Simulation summary

- (001)-oriented monoclinic HfO2 after surface hydroxylation (7.6 × 10¹⁴ OH/cm² in bridging sites), O atom (in C6H17HfN2O; bonded to H and Hf, and to Hf of the surface) of the adsorbed product of the step O-Hf(NEtMe)3* + H2O → O-Hf(NEtMe)2(OH)* + HNEtMe (earlier: Hf(NEtMe)4 binds at O-H and loses NEtMe as HNEtMe), adsorbed at a surface density of 0.95 × 10¹⁴ per cm²: HSE06 ΔSCF on r2SCAN+rVV10 geometries (remark: its lab check passed, but had no case like this; the product may have lower forms) oxygen 1s ionisation energy referred to the adsorbate-free surface's vacuum level after calibration against a single measured line 536.93 eV, O 1s CLS relative to the substrate component 1.62 eV
- hydroxylated α-cristobalite SiO2(101) (single silanols, 4.9 OH/nm²), surface O atom (bonded to Si, and to In of the adsorbate; 0.4 Å below the adsorbate-free surface's top heavy atom) beside the adsorbed product of the step In-O-H* + HfCl4 → In-O-HfCl3* + HCl (earlier: InMe3 binds at O-H and loses Me as CH4, then H2O replaces the grafted group's Me with OH, releasing CH4 (twice)), adsorbed at a surface density of 0.61 × 10¹⁴ per cm²: r2SCAN ΔSCF on r2SCAN+rVV10 geometries (remark: its lab check passed, but had no case like this; the product may have lower forms) oxygen 1s ionisation energy referred to the adsorbate-free surface's vacuum level after calibration against a single measured line 536.59 eV, O 1s CLS relative to the substrate component -1.38 eV, O 1s initial-state shift vs. the substrate line -0.83 eV, final-state term of ΔE_B(O 1s) relative to the substrate peak -0.55 eV
- Ru(0001) slab with an ordered (2×2) overlayer of O adatoms in threefold hcp positions (¼ monolayer), surface O atom (bonded to Ru, and to W of the adsorbate; 0.8 Å above the adsorbate-free surface's top heavy atom) beside intact adsorbed WF6, adsorbed at a surface density of 0.99 × 10¹⁴ per cm²: PBEsol ΔSCF on r2SCAN+rVV10 geometries (remark: its lab check passed, but had no case like this; partly dissociated, with a bond stretched by over 18%; a bond of the surface opens) O 1s core-level binding energy relative to E_F (calibrated against one experimental peak) 530.37 eV
- O-terminated TiN(111) (1 ML of O on the sites of the next N layer, with H on one third of the O atoms), surface O atom (bonded to 3 Ti; level with the adsorbate-free surface's top heavy atom) beside reacted O2 (turned into HO2 (with H from the slab, on Ti)), adsorbed at a surface density of 1.08 × 10¹⁴ per cm²: r2SCAN ΔSCF on r2SCAN+rVV10 geometries (remark: its lab check passed, but had no case like this; an idealized termination; other products may be lower) O 1s core-level binding energy relative to E_F (calibrated against one experimental peak) 530.65 eV
- adsorbate-free Ir(111), O atom (bonded to C, and to Ir of the surface) of intact adsorbed COS, adsorbed at a surface density of 0.98 × 10¹⁴ per cm²: PBEsol ΔSCF on r2SCAN+rVV10 geometries (remark: its lab check passed, but had no case like this; at best metastable, as a reacted form is lower) O 1s core-level binding energy relative to E_F (calibrated against one experimental peak) 531.49 eV
- hydroxylated α-Al2O3(0001) slab carrying 15.3 bridging OH groups per square nanometer of surface, surface O atom (bonded to H and 2 Al, and to Zr of the adsorbate; donating an H bond to O; 0.1 Å above the adsorbate-free surface's top heavy atom) beside intact adsorbed Zr(NMe2)4, adsorbed at a surface density of 0.73 × 10¹⁴ per cm²: PBEsol ΔSCF on r2SCAN+rVV10 geometries (remark: its lab check passed, but had no case like this) oxygen 1s ionisation energy referred to the adsorbate-free surface's vacuum level after calibration against a single measured line 535.66 eV, O 1s CLS relative to the substrate component 1.31 eV
- TiN(001)/monoclinic HfO2(010)/TiN(001) capacitor with excess oxygen (7.5 atoms/nm²), O atom (bonded to 3 Hf at 1.99 to 2.23 Å; 2.2 Å from the defect's centre; 3.8 Å into the monoclinic HfO2(010) from the electrode's outer plane) at an O vacancy (1.6 Å into the monoclinic HfO2(010) from the electrode's outer plane) in a stack: r2SCAN ΔSCF (remark: atoms' shifts narrowly missed their lab check; one small model of the interface; a lower structure may be missing; the oxide's binding energies are probably too high) O 1s core-level binding energy referenced to E_F and calibrated against one experimental peak 530.98 eV
- amorphous InGaZnO4 bearing 6.9 OH groups per square nanometer, surface O atom (bonded to H and 2 Zn; accepting an H bond from O; 1.8 Å below the surface's top heavy atom; one of 2 alike): HSE06 ΔSCF on r2SCAN+rVV10 geometries (remark: its lab check passed, but had no case like this; one small patch, and a learned potential made the glass; the surface is metastable, as it has a lower form) oxygen 1s ionisation energy referred to the vacuum level and calibrated against one measured line 536.42 eV, O 1s CLS relative to the substrate component 1.89 eV
- hydroxylated monoclinic ZrO2(-111), with 4.5 bridging OH per nm², surface O atom (bonded to 3 Zr, and to Hf of the adsorbate; 0.7 Å below the adsorbate-free surface's top heavy atom) beside intact adsorbed HfCl4, coverage 0.75 per nm²: PBEsol ΔSCF on r2SCAN+rVV10 geometries (remark: its lab check passed, but had no case like this; a bond of the surface opens) oxygen 1s ionisation energy referred to the adsorbate-free surface's vacuum level after calibration against a single measured line 535.09 eV, O 1s CLS relative to the substrate component 0.26 eV